Zn6Cu12Ge5PoSe24 (No. 5) was studied in HSE, where its ΔEf equals -0.45 eV/atom.